First-principles data

With PBEsol on r2SCAN geometries, we obtain for vacancy-assisted Mn migration in cubic nickel monoaluminide [#221] (substitutional on the Al site, paired with V_Al) (remark: not checked against measurements) a solute-vacancy binding energy (positive if they attract) of -0.02 eV.